Computed values

According to HSE06 on r²SCAN geometries, a Ga atom (neighbours O at 1.83, 1.88 and 1.90 Å; nearest metal Ga at 2.72 Å; 1.77 Å from the defect) with the most spin in its sphere at an O vacancy holding one H (charge 0; as H on metal; the missing O was bonded to 2 Ga and 2 Zn; nearest metals Ga at 1.8 Å, Ga at 2.0 Å, Zn at 2.1 Å, Zn at 2.7 Å and Zn at 2.8 Å) in a-GaZnO (Ga:Zn = 2:1) (remark: not checked against measurements; a learned potential made the glass; this method's Ga and In couplings were 30 to 70% too small in two measured radicals; the isotropic part lacks core polarization; this form is never the stable one in HSE06) has an isotropic ⁶⁹Ga hyperfine coupling of 2998 MHz, a principal ⁶⁹Ga hyperfine value (smallest in size) of 2921 MHz, a principal ⁶⁹Ga hyperfine value (middle in size) of 2922 MHz and a principal ⁶⁹Ga hyperfine value (largest in size) of 3152 MHz.